Simulation summary

Within r2SCAN+rVV10 shifted to the HSE06 gap, monoclinic KAgBaCl$_4$ (space group P2$_1$/m) is found to have a refractive index n$_b$ at 589 nm of 1.73, a refractive index at 589 nm at 43° to the c axis of 1.76 and a refractive index at 589 nm for light polarized at 24° to a of 1.78.

Within r2SCAN+rVV10, hexagonal PdIn$_6$Sb$_2$ (space group P$\bar{6}$2m) is found to have an electric field gradient V$_{zz}$ at Pd of 2.32 ×10²¹ V/m², an EFG asymmetry (Pd) of 0.00, a magnitude of C$_Q$(Pd) of 37.0 MHz, a highest zero-field quadrupole resonance frequency of the Pd nuclei of 11.1 MHz, an electric field gradient V$_{zz}$ at Sb of -8.72 ×10²¹ V/m² and an EFG asymmetry (Sb) of 0.00.

tetragonal CuHg$_2$GaSe$_4$ (space group I$\bar{4}$) was studied in r2SCAN+rVV10, where its absorption cross section per unit volume of a small sphere in water from 400 to 700 nm equals 11 μm²/μm³ and its absorption cross section per unit volume of a small sphere in water from 700 to 1350 nm equals 2.4 μm²/μm³.

Within r²SCAN, orthorhombic YRuIr (space group Imma) (remark: metallic, and in good metals electrons carry most of the heat) is found to have a B/G ratio of 3.34, a longitudinal speed of sound of 4.77 km s⁻¹, a speed of sound (transverse waves) of 2.21 km s⁻¹, an average acoustic velocity of 2.49 km s⁻¹, a Debye temp. of 284 K and a lower limit of lattice thermal conductivity of 0.75 W/mK.